The (100) surface plane of Fe2Pd8Sb [#12] (20.0-Å-thick slab) was studied in HSE06 hybrid DFT, where its D(E) averaged from about 0.2 eV below to about 0.2 eV above EF equals 0.348 states/eV per atom, its spin polarization P close to the Fermi level equals -26.54 % and its maximum spin magnetic moment on a single atom equals 3.765 μ_B.
Within DFT (PBEsol), the (110) surface plane of ZrTi3Nb3 [#11] (7.7-Å-thick slab) is found to have a D(E) averaged from about 0.2 eV below to about 0.2 eV above EF of 1.420 states/eV per atom.
The (101) surface plane of Nb2Co2In [#127] (4.2-Å-thick slab) was studied in HISS, where its D(E) averaged from about 0.2 eV below to about 0.2 eV above EF equals 0.499 states/eV per atom.
Within HSE06 hybrid DFT, a (10-10) film of La3RuIn (about 13 Å thick (on the ordered crystal's own axes), with Sc for the outermost La) is found to have a D(E) averaged from about 0.2 eV below to about 0.2 eV above EF of 0.549 states/eV per atom.
The (001) surface plane of Hf4AuS8 [#216] (10.4-Å-thick slab) was studied in DFT (PBEsol), where its D(E) averaged from about 0.2 eV below to about 0.2 eV above EF equals 0.259 states/eV per atom.
The (10-10) surface plane of CoAl6Ge2 [#189] (11.5-Å-thick slab) was studied in HSE06 hybrid DFT, where its D(E) averaged from about 0.2 eV below to about 0.2 eV above EF equals 0.255 states/eV per atom.
ordered CaGa1.5Al0.5 [#8] was studied in HSE06 hybrid DFT, where its D(E) averaged from about 0.2 eV below to about 0.2 eV above EF equals 0.252 states/eV per atom.
Within r2SCAN meta-GGA, a (010) film of In5P2Sb3 (about 9 Å thick (on the ordered crystal's own axes), with Al for the outermost In) is found to have a D(E) averaged from about 0.2 eV below to about 0.2 eV above EF of 0.411 states/eV per atom.
PrRu2P2 [#139] was studied in DFT (PBEsol), where its D(E) averaged from about 0.2 eV below to about 0.2 eV above EF equals 1.210 states/eV per atom, its spin polarization P close to the Fermi level equals 61.90 % and its maximum spin magnetic moment on a single atom equals 1.928 μ_B.
Within DFT (PBEsol), the (010) surface plane of VCr5 [#65] (18.0-Å-thick slab) is found to have a D(E) averaged from about 0.2 eV below to about 0.2 eV above EF of 0.717 states/eV per atom.
Within HSE06 hybrid DFT, the (001) surface plane of Ti2Rh3 [#139] (22.4-Å-thick slab) is found to have a D(E) averaged from about 0.2 eV below to about 0.2 eV above EF of 0.452 states/eV per atom.
The (100) surface of Ti2Co [I4/mmm] (11.8 Å film) was studied in BLYP, where its D(E) averaged from about 0.2 eV below to about 0.2 eV above EF equals 1.173 states/eV per atom, its spin polarization P close to the Fermi level equals -1.61 % and its maximum spin magnetic moment on a single atom equals 0.557 μ_B.
The (110) surface plane of Pd3CuGa2 [#123] (4.4-Å-thick slab) was studied in DFT-LDA, where its D(E) averaged from about 0.2 eV below to about 0.2 eV above EF equals 0.427 states/eV per atom.
Within DFT (PBEsol), Sr8Ca [I4/mmm] is found to have a D(E) averaged from about 0.2 eV below to about 0.2 eV above EF of 1.232 states/eV per atom, a shear modulus (VRH average) of 6.47 GPa, a Hill Young's modulus EH of 16.63 GPa, an elastic modulus C11 of 25.85 GPa, an elastic modulus C12 of 1.55 GPa and an elastic modulus C13 of 11.12 GPa.
The (110) surface plane of TiCoNiZn [#216] (10.2-Å-thick slab) was studied in r2SCAN+rVV10, where its D(E) averaged from about 0.2 eV below to about 0.2 eV above EF equals 0.646 states/eV per atom.
The (110) surface plane of Ti3RhZn2 [#99] (4.4-Å-thick slab) was studied in BLYP, where its D(E) averaged from about 0.2 eV below to about 0.2 eV above EF equals 1.262 states/eV per atom.